Formula; System; Method; Remark; Result
gaseous CBr3I⁺; doublet, rearranged, cation of: tribromoiodomethane; ωB97X-D3(BJ); the ion is at best metastable; "minimum interatomic separation between C and Br 1.880 Å; d(C–I) 2.144 Å"
gaseous CBr2I2⁺; doublet, rearranged, cation of: dibromodiiodomethane; ωB97X-D3(BJ); -; "minimum interatomic separation between C and Br 1.883 Å; minimum interatomic separation between C and I 2.137 Å"